* InGaZnO$_{4}$ (amorphous, quench rate = 3 K/ps), Ga atom (bonded to 4 O at 1.86 to 1.97 Å), defect-free, quenched sample 5: r2SCAN meta-GGA (remark: such values missed their lab check; a learned potential made the glass; the sign means little, as η is near 1) C_Q (e²qQ/h) of ⁷¹Ga 27.4 MHz, quadrupolar asymmetry parameter η$_{Q}$ 0.98
* gaseous W(PF3)2, name: bis(trifluorophosphine)tungsten: ωB97M-V//ωB97X-D3(BJ) (remark: a ground state's spin is unsure) cation relaxation energy (E$_{relaxed}$ − E$_{neutral}$ geometry) -0.67 eV